Simulation summary

ωB97M-V/SMD//B3LYP-D4 run on reaction of NH2OH, via its O atom, with the SnO2 cluster model Sn(OH)3-OSn(OH)3 that breaks the Sn–O bond in aqueous solution, pathway other than the lowest located, new ligand first coordinates at the metal center, 3 additional waters treated explicitly, 1 molar etchant (remark: this method missed its lab check; the metal has fewer neighbors than in many solids, so may react far more easily than its film; the metal may hold too few waters; ωB97M-V's barriers on metals are below measured ones; forms with a further bridge, which can be much lower, were left out) finished: effective activation Gibbs energy at 25 °C (maximum rise above the lowest preceding minimum, reactants included) = 66.6 kJ/mol
RPBE//r2SCAN+rVV10 run on 4H-SiC(0001):H (1 H per top Si), etch step (*C)SiH3 + H(g) → *C• + SiH4(g) (H• breaking the last Si-C back bond, from the Si side; once the site has reacted with 2 H2), A_cell = 0.98 nm² (remark: r2SCAN+rVV10 missed its lab check on barriers; a lower path may exist; may include the relief of strain in an etched pit; on the hexagonally stacked one of this polytype's two terraces; other bonds change too; semilocal DFT tends to lower or remove radicals' barriers) finished: reverse activation energy from an intermediate = 2.76 eV
r2SCAN on r2SCAN+rVV10 geometries run on amorphous SiOCN with 11% H (modelled as Si40O40N18C10H14), reaction Si-C + NH3 → Si-NH2 + H-C of one molecule with one Si-C bond, at one 1.89 Å bond picked for a low transition state, with the attacked Si bonded to 2 O, 1 N and 1 C, and the leaving C to 2 H and 2 Si at angles of 101°, 111° and 118° to the bond (remark: not checked against measurements; the glass is a bond-switching model) finished: energy of the pre-reaction complex relative to the gas-phase molecule and the bare glass = 0.07 eV
ωB97M-V//ωB97X-D3(BJ) run on the gas-phase ion-pair formation e⁻ + MgCl(NHMe) → Mg(NHMe)⁺ + Cl⁻ + e⁻ (remark: not checked against measurements) finished: 0 K thermochemical threshold energy = 8.25 eV
ωB97M-V/SMD//B3LYP-D4 run on second transition state in the aqueous cleavage of the Si-O bond of Si(CH3)2F-OSiH3 (a cluster model of a low-k organosilicate) by H3PO4, 3 further explicit waters, etchant at 1 mol/L, associative path; at this point: Si-O breaks and 3 H transfers finished: Si-O Wiberg bond order (bond to the leaving group) = 0.36, charge of the central Si in Knizia's intrinsic atomic orbital scheme = 1.70 e, partial charge on the leaving oxygen from intrinsic atomic orbital analysis = -0.94 e
r2SCAN+rVV10 run on (101) facet of SiO2 (α-cristobalite) terminated by NH2 at an areal density of 4.9 nm⁻², band of the rock of CH3 bonded to C (mixed with the rock of CH2 bonded to C and N; the 4th highest in wavenumber of 4 such; 2 modes per cell) at the reacting site after the step N-H* + Hf(NEtMe)4 → N-Hf(NEtMe)3* + HNEtMe, 1.6 nm² per periodic cell (remark: not checked against measurements; one of several forms of this termination; the product may have lower forms) finished: integrated IR absorption intensity per cell, polarised along the surface normal = 5.1 km/mol
r2SCAN-D4/SMD//B3LYP-D4 run on titanium–oxygen bond rupture by the combined action of HF and H3O⁺ in water for the Ti(OH)3–OSi(OH)3 cluster representing titanium silicate, microsolvated by 3 additional H2O, c(preassociated etchant) = 1 mol/L, entering ligand first adds to the metal center (remark: this method missed its lab check; in ωB97M-V/SMD it lies below a neighboring minimum, so is no barrier from that side; includes the metal's uptake of water; the metal may hold too few waters; forms with a further bridge, which can be much lower, were left out) finished: Gibbs free energy of the first transition state (Ti-F bond formation and H transfer) relative to the separated reactants at 25 °C = -14.0 kJ/mol
LAK on r2SCAN geometries run on amorphous Ga-Zn-O with Ga:Zn = 1:1, O atom (bonded to 2 Ga and 1 Zn; 2.99 Å from the defect) at an O vacancy holding one H (charge -1; as H on metal; the missing O was bonded to 1 Ga and 3 Zn; nearest metals Ga at 1.5 Å, Zn at 1.7 Å, Zn at 1.8 Å, Zn at 2.0 Å and Ga at 3.3 Å) (remark: such values missed their lab check; a learned potential made the glass; metals trap two of the electrons, and in HSE06 such forms are almost never as stable as charge +1) finished: nuclear quadrupole coupling constant C_Q of ¹⁷O = 3.99 MHz
optB88-vdW//rev-vdW-DF2 run on OCCHCO on Ru(10-11) (remark: the same calculation in rev-vdW-DF2 missed its lab check) finished: reaction energy to form it from the gases H2O, CH4 and H2 = 2.63 eV
DFT-PBEsol run on Ir (Fm-3m, #225), randomly distributed N interstitials, 12.0 defects per 100 lattice sites finished: root mean square deviation (RMSD) of atomic positions from the lattice sites = 0.19 angstrom, largest principal strain against the perfect crystal at equal volume (in any cell, uncertain by up to 2 points) = 0.5 %, mean coordination number (CN) of an interstitial with Ir atoms = 4
HSE06 (relaxed in HSE06) run on interstitial H2 molecule in a-InGaZnO of composition In:Ga:Zn = 4:1:1, vs. gas-phase H2, Fermi level set to the CB edge (remark: a learned potential made the glass; not checked against measurements) finished: σ(E_form) over void-adjacent sites (intact H2, q = 0) = 0.16 eV
ωB97M-V//ωB97X-D3(BJ) run on gaseous SnEt3, name: triethyltin finished: Sn 5p contribution to the hole orbital after ionisation without geometry relaxation = 62 %, C 2p contribution to the hole orbital after ionisation without geometry relaxation = 16 %, Sn 5s contribution to the hole orbital after ionisation without geometry relaxation = 12 %, H 1s contribution to the hole orbital after ionisation without geometry relaxation = 6 %, root-mean-square radius of the orbital emptied on vertical ionisation = 2.0 angstrom
ωB97X-D3(BJ) run on gaseous AlCl2(SMe)⁻, doublet, anion of: dichloro(methanethiolato)aluminium finished: charge on the Al atom from Hirshfeld population analysis (HPA) = 0.09 e, Hirshfeld charge per Cl atom = -0.36 e, Hirshfeld charge on the methanethiolato ligand = -0.37 e, Hirshfeld ρs(Al) = 0.73, minimum Hirshfeld spin population on any Cl atom = 0.07, highest chlorine atomic spin population (Hirshfeld) = 0.08
LC-ωPBE-D3(BJ)/SMD//B3LYP-D4 run on Ge–Si bond cleavage in Ge(SiH3)(OH)2-SiH3 (a cluster model of SiGe) by NH2O⁻ in aqueous solution, 3 additional explicit water molecules, 1 M etchant, associative mechanism (remark: this method missed its lab check; ωB97M-V's barriers for Ge and SiGe are far above those from measured etch rates) finished: effective activation Gibbs energy at 25 °C (maximum rise above the lowest preceding minimum, reactants included) = 93.2 kJ/mol, common logarithm of the transition-state theory (TST) rate per bond per second in 1 molar etchant at 25 °C = -3.5
DLPNO-CCSD(T)/CBS//B3LYP-D4 plus ωB97M-V/SMD solvation run on Si–O bond cleavage in Si(OH)3-OSi(OH)3 (a cluster model of SiO2) by OH⁻ in aqueous solution, 3 additional explicit water molecules, 1 M etchant, associative mechanism (remark: this method missed its lab check; the change with temperature is unreliable) finished: common logarithm of the transition-state theory (TST) rate per bond per second in 1 molar etchant at 80 °C = 5.9
r2SCAN-D4//ωB97X-D3(BJ) run on gaseous Ir(OAc)2⁻, singlet, anion of: bis(acetato)iridium finished: electronic energy of the triplet state with respect to the singlet state = 0.20 eV
r2SCAN-D4//ωB97X-D3(BJ) run on reaction SiCl2(NH2)2(g) + e⁻ → SiCl2(NH2)(g) + NH2⁺(g) + 2e⁻ (remark: not checked against measurements) finished: 0 K thermochemical threshold energy = 15.52 eV
transition-state theory on HSE06-D3(BJ)//r2SCAN+rVV10 run on amorphous Si3N4 with 4.3 NH2 and 4.3 NH per nm², reaction N-H* + MoCl5 → N-MoCl4* + HCl at a full inhibitor layer of CF3C2H4SH (bound by CF3C2H4SH + NH2* → C3H4SF3* + NH3; 3.4 per nm²), less one molecule per cell,, 1.16 nm² cell, gas at 10 Pa (remark: not checked against measurements; from a constrained structure, not a true saddle; its edge-sharing tetrahedra may be unusually reactive; one patch of a glass that a learned potential made; the reference layer relaxed to a lower form; the slab has a lower form; with estimated vibrations) finished: log10 of the net rate per site in s⁻¹ at 250 °C, for this reaction in the absence of competing ones = 0.7, log10 of the net rate per site in s⁻¹ at 400 °C, for this reaction in the absence of competing ones = 0.0, log10 of the net rate per site in s⁻¹ at 550 °C, for this reaction in the absence of competing ones = -0.3
r2SCAN + T-matrix and Boltzmann transport run on AlN, Fe_Al, isotropic average, defect density 1e20 cm-3, -1 charge state, 4 unpaired spins, electron-phonon scattering not included (remark: this method missed its lab check on dopants that give free carriers; the defect's scattering is probably a little low; leaves out scattering by the defect's spin or reorientation) finished: phonon thermal conductivity kph at 300 K for a Casimir length of 20 nm = 29.0 W/m·K, phonon thermal conductivity kph at 300 K for a Casimir length of 100 nm = 59.6 W/m·K, phonon thermal conductivity kph at 300 K for a Casimir length of 1000 nm = 95.4 W/m·K
ωB97X-D3(BJ) run on gaseous SbClBr⁻, triplet, anion of: bromochloroantimony (remark: a ground state's spin is unsure) finished: harmonic vibrational wavenumber (mode 1 of 4, in increasing order) = 38 cm-1, harmonic vibrational wavenumber (mode 2 of 4, in increasing order) = 38 cm-1, harmonic vibrational wavenumber (mode 3 of 4, in increasing order) = 149 cm-1, harmonic vibrational wavenumber (mode 4 of 4, in increasing order) = 225 cm-1
scalar-relativistic PBE0 run on isolated system of one neutral silicon atom and one neutral copper atom, collision treated classically, repulsive wall only, lowest state found, as a function of relative translational energy (remark: not checked against measurements) finished: cross section for momentum transfer at an energy of 100 eV = 2.85 Å², cross section for momentum transfer at an energy of 300 eV = 1.74 Å², cross section for momentum transfer at an energy of 1000 eV = 0.877 Å², cross section for momentum transfer at an energy of 3000 eV = 0.408 Å²
HISS run on InGaZnO4 (P2/m), Se on O's site, with its cations ordered, on the O site with 1 Ga + 3 In neighbours at a mean 2.15 Å, net spin 1 μB at charge +3 and 0 μB at charge +2, in a metastable form at charge +2 (remark: it has rearranged away from the named sites; one charge is never the lowest (negative U); an unsure charge correction; such values missed their lab check) finished: reorganisation energy λ for q = +3, starting at the q = +2 equilibrium geometry = 1.08 eV, reorganisation energy λ for q = +2, starting at the q = +3 equilibrium geometry = 1.94 eV
PBEsol on rescaled r2SCAN geometries run on RhAl (Pm-3m, #221), freestanding 4 nm thick membrane with (110) surface orientation, made, 19 ML thick finished: density of states at the Fermi level = 0.252 states/(eV atom)
LAK on r2SCAN geometries run on amorphous In-Ga-O with In:Ga = 1:1, O atom (bonded to 1 In and 2 Ga at 1.93 to 2.18 Å), no defects, quench #1 (remark: such values missed their lab check; a learned potential made the glass) finished: nuclear quadrupole coupling constant C_Q of ¹⁷O = 4.60 MHz
ωB97M(2) with measured sublimation enthalpies and rev-vdW-DF2's formation energy of the solid run on reaction 3 Mo(CO)6(g) + SiH3CH3(g) → Mo3Si(s) + 18 CO(g) + H2(g) + CH4(g) (remark: the same calculation in ωB97M-V missed its lab check) finished: change in enthalpy on reaction, ΔH, at 298 K = 7.51 eV
hybrid DFT (HSE06) run on wurtzite ZnO doped with Si (2.08% of cation sites), charge-compensated by cation vacancies (2.08% of cation sites), fully relaxed, single Zn46SiO48 SQS (remark: not checked against measurements) finished: kt^2 = 7.0 %
ωB97M-V//ωB97X-D3(BJ) run on the gas-phase dissociation Mo(CNMe) → Mo + CNMe, CNMe: methyl isocyanide (remark: not checked against measurements; a ground state's spin is unsure) finished: bond dissociation energy (BDE) at 0 K = 0.48 eV
B2GP-PLYP-D3(BJ)//ωB97X-D3(BJ) run on gas-phase dissociative electron attachment e⁻ + CH3C≡CH → CH3CC⁻ + H, parent molecule: propyne (remark: not checked against measurements) finished: 0 K thermochemical threshold energy = 2.96 eV
r2SCAN+rVV10//rev-vdW-DF2 run on the reaction SiHI2* → SiHI* + I* on Si-terminated C54-TiSi2(111) (remark: not checked against measurements) finished: ΔE_rxn (species adsorbed separately) = -0.30 eV
transition-state theory on HSE06-D3(BJ)//r2SCAN+rVV10 run on Si(110):H (1 H per top Si), etch step (*Si)(*SiH)2SiF + HF(g) + HF(g) → (*Si)(*SiH)SiF2 + *SiH2 + HF(g) (HF breaking the Si-Si chain bond, with a second HF as the proton's relay), A_cell = 1.25 nm² (remark: r2SCAN+rVV10 missed its lab check on barriers; a lower path may exist) finished: log10 of the rate constant in s⁻¹ for reaction from the adsorbed state at 25 °C = -25.5, log10 of the rate constant in s⁻¹ for reaction from the adsorbed state at 250 °C = -9.7, log10 of the rate constant in s⁻¹ for reaction from the adsorbed state at 600 °C = -1.4
DFT (r2SCAN) run on amorphous In-Ga-Zn oxide (In:Ga:Zn = 2:1:1), O atom (neighbours Zn at 1.89 Å (which has 5 O), Zn at 2.06 Å (5 O), In at 2.14 Å (5 O), In at 2.47 Å (5 O); 2.85 Å from the defect) at interstitial H (charge -1; as H on metal; nearest metals In at 1.8 Å, In at 1.9 Å, Ga at 2.8 Å, In at 3.4 Å and Ga at 3.5 Å) (remark: such values missed their lab check; a learned potential made the glass; usually not the lowest form at this charge) finished: nuclear quadrupole coupling constant C_Q of ¹⁷O = 2.20 MHz, ηQ = 0.38
PBEsol + Landauer transport run on asymmetric 52.2° grain boundary (3 -4 0)/(2 -11 10) (Σ75) in CsCl-type NiAl (remark: the same calculation in r2SCAN missed its lab check on pure metals' clean boundaries; may depend on the cell's size; a form of nearly equal energy has another resistance; may not be converged) finished: resistance-area product = 0.686 fΩ m², mean electron reflectivity seen from the (3 -4 0) grain = 41.3 %, mean electron reflectivity seen from the (2 -11 10) grain = 41.7 %, G/A (Landauer) = 0.6049 ×10¹⁵ S/m²